DFT-LDA run on ScRu2Bi (#225), (110) surface plane, 4.5 Å film finished: calculated Eg = 0.0 eV
DFT (PBEsol) run on rubidium tin trichloride (RbSnCl3) (#11), (001) surface plane, 7.8 Å film finished: γ_surf = 0.1 J/m²